According to r2SCAN, TiNiCuZn (space group F-43m) has an average QTAIM atomic volume of Ti of 9.8 Å3, an average QTAIM atomic volume of Ni of 14.5 Å3, an average QTAIM atomic volume of Cu of 13.7 Å3 and an average QTAIM atomic volume of Zn of 12.7 Å3. According to r2SCAN, CaMg14Zr (space group P4/mmm) has an average QTAIM atomic volume of Ca of 16.6 Å3, an average QTAIM atomic volume of Mg of 20.8 Å3 and an average QTAIM atomic volume of Zr of 64.4 Å3.